| Crystal | Space group | Functional | Result |
|---|---|---|---|
| CaYCu2Ge2 | P-3m1 | r2SCAN meta-GGA | Ca 3d partial density of states at the Fermi level per eV per Ca atom 0.20; Y 4d partial density of states at the Fermi level per eV per Y atom 0.33; Cu 3d partial density of states at the Fermi level per eV per Cu atom 0.13; Ge 4s partial density of states at the Fermi level per eV per Ge atom 0.011; Ge 4p partial density of states at the Fermi level per eV per Ge atom 0.57 |
| Y3ZrSb4 | Cmmm | r²SCAN+rVV10 | Y 4d partial density of states at the Fermi level per eV per Y atom 0.28; Zr 4d partial density of states at the Fermi level per eV per Zr atom 0.90; Sb 5s partial density of states at the Fermi level per eV per Sb atom 0.004; Sb 5p partial density of states at the Fermi level per eV per Sb atom 0.096 |